First-principles data

We ran harmonic transition-state theory on optB88-vdW//rev-vdW-DF2 on the reaction Ir(acac)(CO)2* + O* → Ir(CH3C(O)CC(CH3)O)(CO)2* + OH* on Ir(111) precovered with 7.4 O per nm² (1.61 nm² cell, acac: acetylacetonate) (remark: the same calculation in rev-vdW-DF2 missed its lab check on clean surfaces' barriers; the barrier may be far too high, as the path may not begin at the reactant's lowest pose; may be too fast, as any rise to the separated fragments isn't counted) and found that its log10 of the forward rate constant in s⁻¹ (200 °C, per site at unit coverages) is -10.0, its log10 of the forward rate constant in s⁻¹ (300 °C, per site at unit coverages) is -6.2 and its log10 of the forward rate constant in s⁻¹ (400 °C, per site at unit coverages) is -3.6. When the reaction Ru(CH3)Cp(CO)2* → RuCp(CO)2* + CH3* on Ru(0001) precovered with 6.3 CH3 per nm² (1.59 nm² cell) is calculated with harmonic transition-state theory on RPBE//rev-vdW-DF2 (remark: the layer rearranges into a higher form than its reference, and a lower one may exist; the search may have missed a lower arrangement of the layer; may be too fast, as any rise to the separated fragments isn't counted; the reactant is unbound in this method, so this means little), the log10 of the forward rate constant in s⁻¹ (200 °C) is 4.3, the log10 of the forward rate constant in s⁻¹ (300 °C) is 5.8 and the log10 of the forward rate constant in s⁻¹ (400 °C) is 6.8. When the step MoOF<sub>4</sub>* + Al* → MoOF<sub>3</sub>* + AlF* on Mo(110) with a preadsorbed Al coverage of 14.3 nm⁻² (1.12 nm² cell) is calculated with harmonic transition-state theory on optB88-vdW//rev-vdW-DF2 (remark: the same calculation in rev-vdW-DF2 missed its lab check on clean surfaces' barriers; an adsorbed state may be short-lived; it may split as it lands; the saddle has no imaginary mode on a rigid slab; may be too fast, as any rise to the separated fragments isn't counted), the log10 of the forward rate constant in s⁻¹ (200 °C, per site at unit coverages) is 6.3, the log10 of the forward rate constant in s⁻¹ (300 °C, per site at unit coverages) is 7.4 and the log10 of the forward rate constant in s⁻¹ (400 °C, per site at unit coverages) is 8.2.